Simulation summary

## ordered Ge0.9375Si0.0625 (Fmm2), neutral Vac_Ge center (site 3 of 5), 32-atom cell, Ge-rich
SevenNet-0 (machine-learned potential) results
formation energy: 1.37 eV

## ordered Ga0.4Al0.6 (R-3m), neutral Al_i center, 65-atom cell, Al-rich
mBEEF results
remark: doubtful: it includes the strain energy of another functional's geometry
formation energy: 1.30 eV

## ScZr6N8 (scandium zirconium nitride) (Fm-3m), neutral Vac_N center (6-fold site), 30-atom cell, from the pure elements
PBEsol results
formation energy: 4.09 eV

## PtPd2Te6 (P-3m1), neutral C interstitial, 36-atom cell, from the pure elements
PBEsol results
formation energy: 4.20 eV

## CdZn2O3 (cadmium zinc oxide) (Pm), neutral Vac_O center (site 1 of 6), 24-atom cell, from the pure elements
BLYP+D3(BJ) results
remark: doubtful: it includes the strain energy of another functional's geometry
formation energy: 2.89 eV

## Ba2SiSe5 (Cm), neutral Se_Si center, 32-atom cell, from the pure elements
PET-MAD-S 1.6 (machine-learned potential) results
remark: doubtful: the cell, or its vacuum, may be too small for this result
formation energy: 2.52 eV

## ordered In0.75Ga0.25Sb (Pmm2), neutral Sb_i center, 32-atom cell, from the pure elements
HSE06 results
remark: doubtful: it includes the strain energy of another functional's geometry
formation energy: 3.19 eV

## Y4SnBi2 intermetallic (I-42d), neutral C_i center, 28-atom cell, from the pure elements
PBEsol results
formation energy: 1.25 eV

## SrAu4Sn intermetallic (F-43m), neutral Sn_Au center, 24-atom cell, from the pure elements
HSE06 results
remark: doubtful: it includes the strain energy of another functional's geometry
formation energy: 0.52 eV

## Y3TaPd12 intermetallic (P4/mmm), neutral Vac_Pd center (site 1 of 5), 32-atom cell, from the pure elements
MACE-MPA-0 (machine-learned potential) results
formation energy: 1.63 eV

## MgAgP (magnesium silver phosphide) (F-43m), neutral P_Mg center, 24-atom cell, from the pure elements
HSE06 results
remark: doubtful: it includes the strain energy of another functional's geometry
formation energy: 4.01 eV

## TiTaCr4 (F-43m), neutral Ti-on-Cr antisite, 24-atom cell, from the pure elements
LAK results
remark: doubtful: it includes the strain energy of another functional's geometry
formation energy: 0.17 eV

## VPd2Zn intermetallic (P4/mmm), neutral Pd_Zn center, 32-atom cell, from the pure elements
r2SCAN results
formation energy: 0.58 eV

## AgCu4Sn intermetallic (F-43m), neutral Vac_Cu center, 24-atom cell, from the pure elements
LDA results
remark: doubtful: it includes the strain energy of another functional's geometry
formation energy: 1.11 eV

## RaAg2SnS4 (I222), neutral S vacancy, 32-atom cell, from the pure elements
r2SCAN results
formation energy: 1.77 eV

## ordered ZrSb0.5As0.25P0.25 (P-3m1), neutral Vac_As center, 32-atom cell, from the pure elements
OFR2 results
remark: doubtful: it includes the strain energy of another functional's geometry
formation energy: 4.54 eV